{"formula": "silver ditungstate", "sg": "P-1", "xc": "DFT (r2SCAN)", "incompressibility [GPa]": 66}
{"formula": "KHgF3", "sg": "Pm-3m", "xc": "DFT (r2SCAN)", "incompressibility [GPa]": 60}
{"formula": "CuGa2Se4", "sg": "I-42m", "xc": "DFT (r2SCAN)", "incompressibility [GPa]": 44}
{"formula": "Fe2CoRh", "sg": "P4/mmm", "xc": "DFT (r2SCAN)", "incompressibility [GPa]": 203}
{"formula": "InCr(BO3)2", "sg": "R-3", "xc": "r2SCAN+U", "incompressibility [GPa]": 193}
{"formula": "CaMgGa2Al", "sg": "I-4m2", "xc": "DFT (r2SCAN)", "incompressibility [GPa]": 58}
{"formula": "Zr6MoPd", "sg": "I4/mmm", "xc": "DFT (r2SCAN)", "incompressibility [GPa]": 112}
{"formula": "Ca6N3IBr2", "sg": "P-3m1", "xc": "DFT (r2SCAN)", "incompressibility [GPa]": 59}
{"formula": "Sc2FePdC", "sg": "P4/mmm", "xc": "DFT (r2SCAN)", "incompressibility [GPa]": 127}
{"formula": "Y4AgGa12", "sg": "Im-3m", "xc": "DFT (r2SCAN)", "incompressibility [GPa]": 80}
{"formula": "FeTiTe3", "sg": "P2_1/m", "xc": "r2SCAN+rVV10", "incompressibility [GPa]": 25}
{"formula": "YHfRh2", "sg": "P4/mmm", "xc": "DFT (r2SCAN)", "incompressibility [GPa]": 144}
{"formula": "Nb12PdAl3", "sg": "Pmmm", "xc": "DFT (r2SCAN)", "incompressibility [GPa]": 174}
{"formula": "Gd3CuO6", "sg": "P-1", "xc": "DFT (r2SCAN)", "incompressibility [GPa]": 138}
{"formula": "YRu2Zn2C", "sg": "P4/mmm", "xc": "DFT (r2SCAN)", "incompressibility [GPa]": 172}
{"formula": "Zr2RhZn2In6", "sg": "P4/mmm", "xc": "DFT (r2SCAN)", "incompressibility [GPa]": 98}